Compound; Symmetry; System; Theory; Remark; Density of states N(E) averaged over approximately EF ± 0.2 eV [states/eV per atom]
Al₂AgAu₂Sr; -; (11-20) film, about 9 Å thick, with Cd for the outermost Ag; mBEEF; doubtful; 0.430
Al₆Ir₅; Immm; (0 0 1) surface, 12.7 Å film; HSE06; -; 0.227